DFT results

SnSiO4 (space group Pmn21) / revPBE+D3(BJ) / calculated band gap: 2.13 eV
NbSe₂ (space group P6₃/mmc), freestanding sheet, 4-layer slab / PBE+D3(BJ) / cleavage energy: 0.60 J/m2
ordered AlAs₀.₅P₀.₅(010) surface (space group Pmc2₁), d_slab = 13.6 Å / PBE+D3(BJ) (remark: doubtful: it includes the strain energy of another functional's geometry) / surface energy: 0.93 J/m2
HgZn₄Se₄Te (space group Imm2) / AM05 / hole mass (harmonic mean over directions): 0.152 m_e
Ca₂NH(11-20) surface (space group P-3m1), d_slab = 10.4 Å / GGA-PBEsol / surface energy: 1.04 J/m2
CrF₂ (space group P2₁/c) / PBE+U / net moment: 1.33 μB/atom
TaMo2 (space group Fmmm), (100) surface, 6.3 Å film / GGA-PBEsol / mean distance to the nearest neighbour: 2.583 Å / distance between the film's outermost nuclei: 4.775 Å / shortest distance between two atoms: 2.544 Å
BiSbTe₃, freestanding sheet / LDA+SOC / ionization energy: 5.35 eV